Cu2Al2Se3S (space group Pm) by PBEsol => volume 24.1 Å³/atom
Rh$_{2}$Sb (space group Fm$\bar{3}$m) by HSE06 => formation energy -0.56 eV/atom